Q: What does HSE06 give for the N–vacancy pair moving on the Se sublattice in zinc selenide (singly negative)?
A: The migration barrier for 3D diffusion is 3.04 eV and the highest saddle-point energy for solute jumps is 3.04 eV.

Task: estimate the HSE06 result for diffusion of interstitial Mg in rutile titanium dioxide [P4_2/mnm] (doubly positive).
Answer: migration energy barrier along the [0 0 1] direction 0.37 eV

Task: estimate the RPA+ on r²SCAN's orbitals result for diffusion of interstitial He in gallium antimonide (net charge 0).
Answer: activation energy for 3D migration 0.58 eV

Q: What does RPA+ on HSE06's orbitals give for diffusion of interstitial C in gallium arsenide (net charge 0, unpaired electrons: 2) (remark: The search reached its limit of time before it had tried every likely hop, so a lower path is likelier than usual; If the spin changes on the way, to 0 unpaired electrons, the barrier in r2SCAN could be as low as 0.86 eV; If the spin changes on the way, to 0 unpaired electrons, the barrier in HSE06 could be as low as 0.87 eV)?
A: The activation energy for 3D migration is 1.12 eV.

Task: estimate the HSE06 result for Co migration by the interstitial mechanism in GeO2 [P3121] (α-quartz, charge +2, unpaired electrons: 3).
Answer: migration energy barrier along the [0 0 1] direction 0.23 eV

Q: What does r2SCAN give for Cl migration by the interstitial mechanism in InGaAs2 [P-4m2] (ordered zinc-blende, charge +1)?
A: The (0 0 1) in-plane migration barrier is 1.19 eV and the upper limit of the migration energy for three-dimensional diffusion is 1.46 eV.

Task: estimate the r²SCAN on a learned potential's paths result for diffusion of interstitial B in barium rhodium boride BaRh2B2 [I4/mmm] (path: the easiest).
Answer: E_mig 1.95 eV

Q: What does HSE06 give for Au migration by the interstitial mechanism in La2O3 [P-3m1] (hexagonal, charge +1)?
A: The (0 0 1) in-plane migration barrier is 0.53 eV.

Q: What does CCSD(T) embedded in RPA+ give for diffusion of interstitial H in zircon-type hafnium silicate (singly positive) (remark: this method missed its lab check)?
A: The diffusion barrier along [0 0 1] is 0.46 eV.

Task: estimate the r²SCAN on a learned potential's paths result for S vacancy migration in Zn4SeS3 [P-43m] (ion charge: -2, path: the easiest).
Answer: E_mig 1.62 eV

Task: estimate the CCSD(T) embedded in RPA+ result for diffusion of interstitial Br in zinc-blende boron nitride (singly negative) (remark: this method missed its lab check).
Answer: activation energy for 3D migration 4.02 eV

Q: What does RPA+ on r²SCAN's orbitals give for the Al–vacancy pair moving on the Si sublattice in silicon (singly negative) (remark: In r2SCAN, at the lowest form, the triplet lies only +0.06 eV from the closed shell before it relaxes, and it has a path only in the smaller cell; r2SCAN's gap at that k-point is only 0.49 eV in one structure, and the RPA is unsure at small gaps; this method missed its lab check)?
A: The activation energy for 3D migration is 1.63 eV.

Q: What does HSE06 give for Ga migration by the interstitial mechanism in Y2O3 [Ia-3] (bixbyite, charge +1)?
A: The migration barrier for 3D diffusion is 0.50 eV.

Task: estimate the r2SCAN result for diffusion of interstitial H in bulk 2H-tungsten diselenide [P6_3/mmc] (singly positive).
Answer: (0 0 1) in-plane migration barrier 1.03 eV and upper limit of the migration energy for three-dimensional diffusion 1.36 eV

Q: What does RPA+ on HSE06's orbitals give for C migration by the vacancy mechanism in AlN (wurtzite, on N's site, paired with a vacancy of N, charge +2) (remark: r2SCAN's value in the smaller cell, where this and the later corrections are taken, differs from the larger cell's by 0.22 eV; this method missed its lab check)?
A: The activation energy for migration in the (0 0 1) plane is 3.42 eV.

Q: What does RPA+ on r²SCAN's orbitals give for diffusion of interstitial C in monoclinic zirconia (net charge +4) (remark: this method missed its lab check)?
A: The diffusion barrier along [0 0 1] is 0.79 eV.

Q: What does r2SCAN give for diffusion of interstitial K in gallium phosphide (singly positive)?
A: The migration barrier for 3D diffusion is 1.22 eV.

Q: What does HSE06 on a learned potential's paths give for Zn vacancy migration in cadmium zinc selenide CdZnSe2 [R3m] (ion charge: 2, path: the easiest)?
A: The E_mig is 1.07 eV.

Q: What does HSE06 give for Fe migration by the interstitial mechanism in SnO [P4/nmm] (tetragonal, charge +1, unpaired electrons: 3)?
A: The (0 0 1) in-plane migration barrier is 0.43 eV.

Task: estimate the r²SCAN on a learned potential's paths result for Ba vacancy migration in intermetallic BaAg4In6 [P-6m2] (path: the easiest).
Answer: E_mig 2.78 eV

Task: estimate the r2SCAN result for K migration by the interstitial mechanism in HfO2 [Pca21] (polar orthorhombic, charge +1).
Answer: migration energy barrier along the [1 0 0] direction 1.64 eV, diffusion barrier in the (0 1 0) plane (upper limit) 1.75 eV and upper limit of the migration energy for three-dimensional diffusion 2.47 eV

Task: estimate the r2SCAN result for diffusion of interstitial Fe in ordered crystalline IGZO (triply positive, unpaired electrons: 5) (remark: this method missed its lab check).
Answer: diffusion barrier along [0 1 0] 1.21 eV

Task: estimate the r2SCAN result for the Al–vacancy pair moving on the Ca sublattice in fluorite-type calcium fluoride [Fm-3m] (singly negative).
Answer: migration barrier for 3D diffusion 1.56 eV and highest saddle-point energy for solute jumps 1.28 eV

Task: estimate the HSE06 result for diffusion of interstitial B in orthorhombic disilicon dinitride oxide [Cmc2_1] (triply positive).
Answer: migration energy barrier along the [0 0 1] direction 1.59 eV

Task: estimate the RPA+ on r²SCAN's orbitals result for diffusion of interstitial Na in θ-alumina (singly positive) (remark: this method missed its lab check).
Answer: diffusion barrier along [0 1 0] 0.40 eV

Q: What does r2SCAN give for diffusion of interstitial Cu in ordered ferroelectric HZO [Pc] (singly positive)?
A: The migration energy barrier along the [1 0 0] direction is 1.08 eV, the diffusion barrier in the (0 1 0) plane (upper limit) is 1.59 eV and the upper limit of the migration energy for three-dimensional diffusion is 2.60 eV.

Q: What does r²SCAN on a learned potential's paths give for Ba vacancy migration in barium niobium oxide Ba2Nb2O7 [Cmc2_1] (ion charge: 2, path: the easiest)?
A: The E_mig is 1.78 eV.

Q: What does r2SCAN give for diffusion of interstitial Ga in rhombohedral lanthanum aluminate [R-3c] (singly positive)?
A: The migration barrier for 3D diffusion is 0.85 eV.

Task: estimate the RPA+ on r²SCAN's orbitals result for Ni migration by the interstitial mechanism in GaN (wurtzite, charge 0) (remark: this method missed its lab check).
Answer: activation energy for migration in the (0 0 1) plane 0.89 eV

Task: estimate the r²SCAN on a learned potential's paths result for diffusion of interstitial Zn in 6H-perovskite ZnBa3Sb2O9 (ion charge: 2, path: the easiest).
Answer: E_mig 0.33 eV

Q: What does r²SCAN on a learned potential's paths give for S migration by the vacancy mechanism in Sc3AsS2 [P-3m1] (path: the easiest)?
A: The E_mig is 2.70 eV.

Q: What does r2SCAN give for Br migration by the interstitial mechanism in SiC [F-43m] (3C, charge -1) (remark: The final single points moved r2SCAN's barrier by -0.14 eV, so it depends on the k-points, or on which electronic state a run finds)?
A: The migration barrier for 3D diffusion is 1.16 eV.